Calculated properties

transition-state theory on HSE06-D3(BJ)//r2SCAN+rVV10 predicts that the reaction Hf(NMe2)4 → HfC8H24N4(H)* (in which the surface's O-H bond parts, with what it took from the surface in brackets; Hf(NMe2)4 = tetrakis(dimethylamido)hafnium) at a full inhibitor layer of octylphosphonic acid (bound by OctPO3H2 + OH* → PC8H17O3* + H* + H2O; 5.0 per nm²), less one molecule per cell, on amorphous HfO2 with 6.7 OH per 100 Å² of surface (1.19 nm² slab cell, gas phase at 10 Pa) (remark: not checked against measurements; from a constrained structure, not a true saddle; one patch of a glass that a learned potential made; the reference layer relaxed to a lower form; with estimated vibrations) has a Arrhenius activation energy of the reaction from the adsorbed state (250 °C) of 3.93 eV, a log10 of the rate constant of the reaction from the adsorbed state in s⁻¹ (250 °C) of -28.0 and a log10 of the reaction probability per collision (250 °C) of -40.9.